DFT results

Zr4Ir3 [R-3m, no. 166]
functional: r²SCAN
volume: 20 Å³/atom

Ca3MgMnO6 [R-3c, no. 167]
functional: r²SCAN+U
volume: 12 Å³/atom

Ca2LaAg2Al7 [R-3m]
functional: r²SCAN
volume: 20 Å³/atom

CaNiPdSi2 [I-4m2, no. 119]
functional: r²SCAN
volume: 16 Å³/atom